Calculated properties

With PBEsol+U+V (U and V by linear response), we obtain for CrRbF3 (space group P3121) (element: Cr) an Eg (PBEsol+U+V) of 3.32 eV. With r²SCAN, we obtain for Mn2GeN4 (space group Fd-3m) a crystal density of 5.91 g/cm^3, a formation energy ΔEcp relative to the most competing phases of -13 meV per atom and an atomisation energy per atom of 4.63 eV atom⁻¹.